Computed values

We ran r²SCAN on oxygen grain boundary diffusion in fcc iridium at the Σ9 (221)[1-10] symmetric tilt GB (remark: this method missed its lab check) and found that its energy of the substitutional O above the most stable state of O there is 0.00 eV and its energy of the interstitial O above the most stable state of O there is 0.10 eV.
When O diffusion in bulk Mo is calculated with RPBE+D4 (remark: the same calculation in r2SCAN missed its lab check), the energy of the substitutional O above the most stable state of O there is 0.48 eV and the energy of the interstitial O above the most stable state of O there is 0.00 eV.